According to r2SCAN, brittle cleavage parallel to the (110) crystallographic plane of BP in F-43m, No. 216 (cut between atomic planes 1.60 Å apart, with B and P outermost on both sides) has a cohesive stress at a rigid separation of 0.15 Å of 24.1 GPa, a cohesive stress at a rigid separation of 0.3 Å of 37.7 GPa, a cohesive stress at a rigid separation of 0.45 Å of 44.1 GPa, a cohesive stress at a rigid separation of 0.6 Å of 45.7 GPa, a cohesive stress at a rigid separation of 0.8 Å of 43.1 GPa and a cohesive stress at a rigid separation of 1.05 Å of 35.4 GPa.

According to r2SCAN, brittle cleavage parallel to the (111) crystallographic plane of BN in F-43m, No. 216 (cut between atomic planes 1.56 Å apart, with B outermost on one side and N on the other) has a cohesive stress at a rigid separation of 0.15 Å of 63.7 GPa, a cohesive stress at a rigid separation of 0.3 Å of 91.0 GPa, a cohesive stress at a rigid separation of 0.45 Å of 99.7 GPa, a cohesive stress at a rigid separation of 0.5 Å of 100.2 GPa, a cohesive stress at a rigid separation of 0.6 Å of 98.8 GPa and a cohesive stress at a rigid separation of 0.8 Å of 90.5 GPa.

According to r2SCAN, brittle cleavage parallel to the (100) crystallographic plane of PdCu3 in Pm-3m, No. 221 (L12 structure, cut between atomic planes 1.84 Å apart, with Cu outermost on one side and Cu and Pd on the other) has a cohesive stress at a rigid separation of 0.15 Å of 12.2 GPa, a cohesive stress at a rigid separation of 0.3 Å of 19.4 GPa, a cohesive stress at a rigid separation of 0.45 Å of 22.7 GPa, a cohesive stress at a rigid separation of 0.6 Å of 23.5 GPa, a cohesive stress at a rigid separation of 0.8 Å of 22.1 GPa and a cohesive stress at a rigid separation of 1.05 Å of 18.4 GPa.

According to r2SCAN, cleavage on the (211) plane of Nb in Im-3m (cut between atomic planes 1.35 Å apart) (remark: r2SCAN probably overstates the clean faces' magnetism) has a cohesive stress at a rigid separation of 1.4 Å of 21.3 GPa, a cohesive stress at a rigid separation of 1.9 Å of 14.5 GPa, a cohesive stress at a rigid separation of 2.6 Å of 7.22 GPa and a cohesive stress at a rigid separation of 3.6 Å of 2.46 GPa.